Computed values

* orthorhombic Ta$_{2}$Pt$_{3}$Se$_{8}$ (space group Pbam, No. 55): DFT-r2SCAN (remark: without LO-TO splitting) highest zone-center phonon frequency 262 cm⁻¹